First-principles data

gaseous Nb(iPr)F4, name: tetrafluoro(isopropyl)niobium
functional: ωB97M-V without VV10//ωB97X-D3(BJ)
remark: not checked against measurements
mean static electronic polarizability: 12.0 Å³

gaseous Ti(NCO)(NMe2)3, name: tris(dimethylamido)(isocyanato)titanium
functional: ωB97M-V without VV10//ωB97X-D3(BJ)
remark: not checked against measurements
mean static electronic polarizability: 25.4 Å³

gaseous CoCp(C2Me2), name: (2-butyne)(cyclopentadienyl)cobalt
functional: ωB97M-V without VV10//ωB97X-D3(BJ)
remark: not checked against measurements; a ground state's spin is unsure
mean static electronic polarizability: 19.5 Å³

gaseous Zr(NMe2)3(O2CH), name: tris(dimethylamido)(formato)zirconium
functional: ωB97M-V without VV10//ωB97X-D3(BJ)
remark: not checked against measurements
mean static electronic polarizability: 24.6 Å³